{"formula": "indium gallium oxide (amorphous, 1 In per 1 Ga)", "case": "O atom (bonded to 1 In and 2 Ga; 3.63 Å from the defect) at an O vacancy (charge 0; the missing O was bonded to 3 In and 1 Ga; nearest metals Ga at 1.8 Å, In at 1.8 Å, In at 2.2 Å, In at 2.5 Å and Ga at 3.3 Å)", "xc": "LAK on r2SCAN geometries", "remark": "such values missed their lab check; a learned potential made the glass", "¹⁷O quadrupole coupling constant (C_Q) [MHz]": 4.88}
{"formula": "GaN", "case": "tantalum-on-gallium substitution, q = +2, defect density 1×10²⁰ cm⁻³, without phonon-carrier scattering", "xc": "PBEsol (partly with r2SCAN force constants) + T-matrix and Boltzmann transport", "remark": "the same calculation in r2SCAN missed its lab check on dopants that give free carriers; the defect's scattering is probably a little low; from a small supercell, whose images affect the defect strongly", "average inverse phonon lifetime due to defects at 1 THz [ns⁻¹]": 0.19, "average inverse phonon lifetime due to defects at 1.5 THz [ns⁻¹]": 1.1, "average inverse phonon lifetime due to defects at 2 THz [ns⁻¹]": 4.5, "average inverse phonon lifetime due to defects at 3 THz [ns⁻¹]": 64, "average inverse phonon lifetime due to defects at 4 THz [ns⁻¹]": 75, "average inverse phonon lifetime due to defects at 6 THz [ns⁻¹]": 48}
{"formula": "alpha-quartz SiO2", "sg": "P3221", "case": "B on Si's site next to interstitial F, charge -1, spin 1/2, about C1 symmetry, nucleus: O with 2 Si at 1.68 to 1.85 Å, 2.01 Å from the atom with the most spin", "xc": "r2SCAN on HSE06 geometries", "remark": "the sign means little, as η is near 1", "¹⁷O quadrupolar coupling constant C_Q [MHz]": 7.38}
{"formula": "gas-phase reaction CrF → Cr + F", "xc": "a collision-limit estimate on PBE0-D3(BJ)", "remark": "not checked against measurements", "upper-bound log10 k(p→∞) at 200 °C, with k in s⁻¹": -36.1, "upper-bound log10 k(p→∞) at 300 °C, with k in s⁻¹": -27.2, "upper-bound log10 k(p→∞) at 400 °C, with k in s⁻¹": -20.9}
{"formula": "cubic Y2O3", "case": "tantalum-on-yttrium substitution, 24d site, coordinated by 6 O at 2.28 Å on average, elemental reservoirs", "xc": "HSE06 hybrid DFT", "remark": "a hybrid suits this metal reservoir poorly; not checked against measurements", "defect formation energy E^f for a mid-gap Fermi level [eV]": 1.06, "thermodynamically stable charge state at E_F = E_VBM + E_g/2 [e]": 2, "defect formation energy ΔH_D,q (q = +2, E_F = E_V) [eV]": -4.59, "defect formation energy ΔH_D,q (q = +1, E_F = E_V) [eV]": 0.07, "defect formation energy ΔH_D,q (q = 0, E_F = E_V) [eV]": 4.73, "defect formation energy ΔH_D,q (q = -1, E_F = E_V) [eV]": 9.92}
{"formula": "zinc-blende SiC", "case": "nickel-on-carbon substitution, relaxed off-site Ni, interstitial–vacancy-like configuration, defect charge +2", "xc": "r2SCAN meta-GGA", "nickel–silicon separation (3 closest Si atoms neighbouring Ni or its initial position) [angstrom]": 2.12, "k_stretch(Ni–Si) for the 3 nearest Si neighbouring Ni or its starting site [eV/Å²]": 10.5, "nickel–carbon separation (3 closest C atoms neighbouring Ni or its initial position) [angstrom]": 2.14, "k_stretch(Ni–C) for the 3 nearest C neighbouring Ni or its starting site [eV/Å²]": 3.9, "distance r(Ni–Si) to the 4th nearest Si (counting atoms neighbouring Ni or its site before relaxation) [angstrom]": 3.38, "stretching constant k(Ni–Si) for the 4th nearest Si among atoms neighboring Ni or its starting site [eV/Å²]": -1.7}
{"formula": "second intermediate in the aqueous cleavage of the Si-N bond of Si(OPO(OH)2)(OH)2-NHSiH3 (a cluster model of nitride in phosphoric acid) by acid hydrolysis with H3O⁺", "case": "3 further explicit waters, etchant at 1 mol/L, associative path; at this point: adduct", "xc": "B3LYP-D4/C-PCM", "Si–N distance to the leaving group [angstrom]": 1.988}
{"formula": "orthorhombic Pca2₁ HfO2", "case": "(101) film, -1% biaxial strain, homogeneous switching via Pbcm with O crossing the cation planes", "xc": "GGA-PBEsol", "remark": "the same calculation in r2SCAN+rVV10 missed its lab check; real films switch at far lower fields", "theoretical intrinsic coercivity from the steepest slope of the polarization-reversal path, forward [MV/cm]": 17.3, "intrinsic coercive field for backward switching, from the steepest slope of the energy path [MV/cm]": 17.3}